Crystal & Space group & Functional & Formation energy from the elements [eV/atom] & observed \\
\hline
Fe2CoIr & Fm-3m & PBE & -0.01 & - \\
lithium orthoantimonate (Li$_{3}$SbO$_{4}$) & Cmmm & r²SCAN & -1.96 & - \\
GdTiAsO$_{6}$ & P312 & r2SCAN+U & -2.80 & - \\
rubidium lead fluoride (RbPbF$_{3}$) & R3c & r²SCAN & -2.69 & - \\
Ba4AlSbO8 & Cmmm & r²SCAN & -2.78 & - \\
PdBi & R3 & r²SCAN & -0.20 & - \\
ordered Rb$_{0.4}$K$_{1.6}$O & I4/m & r²SCAN & -1.14 & - \\
Tb$_{3}$TiBi$_{5}$ & Pbcm & r2SCAN+rVV10 & -0.69 & - \\
Na$_{3}$MoF$_{6}$ & Fm$\bar{3}$m & r2SCAN+U & -2.83 & - \\
BaMnAs$_{2}$ & Imm2 & r²SCAN & -0.97 & - \\
OsMoCl$_{8}$ & P2 & r2SCAN+U & -0.81 & - \\
Ba$_{2}$La$_{2}$Ag$_{3}$O$_{8}$ & I4/mmm & r²SCAN & -2.13 & - \\
AuP & Cmcm & r²SCAN & -0.13 & - \\
LiCaF$_{3}$ & Cmcm & r2SCAN+rVV10 & -3.79 & - \\
sodium hydroxide (NaOH) & R$\bar{3}$ & PBE & -1.29 & NaOH (crystalline II): formation enthalpy = -101.99 kcal/mol (298 K) \\
Rb2Au3Hg & Pmma & r²SCAN & -0.28 & - \\
Ca$_{3}$Cd$_{4}$Si$_{2}$ & Imm2 & r²SCAN & -0.35 & - \\
TaNbNi$_{2}$Si$_{2}$ & Pmn2$_{1}$ & PBE & -0.71 & - \\
MgCrV$_{2}$O$_{6}$ & R3 & r²SCAN & -2.66 & - \\
Ca(OH)$_{2}$·3H$_{2}$O & P1 & r2SCAN+D3 & -1.39 & - \\
CoMn$_{2}$F$_{6}$ & P$\bar{1}$ & r2SCAN+U & -2.75 & - \\
Na2PdBr5 & C2/c & r2SCAN+rVV10 & -1.02 & - \\
MgPtO$_{3}$ & P6$_{3}$22 & HSE06 & -1.23 & - \\
Ni$_{2}$ZrGa & R$\bar{3}$m & r²SCAN & -0.54 & - \\